Calculated properties

With r2SCAN+rVV10, we obtain for monoclinic (P21/c) Hf0.5Zr0.5O2 with Na on 6.25% of the cation sites and compensating vacancies on 4.69% of the O sites (stress-free, one quasi-random Hf15Zr15Na2O61 cell) an average Bader charge of Na of 0.87 e, an average Bader charge of Hf of 2.71 e, an average Bader charge of Zr of 2.67 e and an average Bader charge of O of -1.35 e.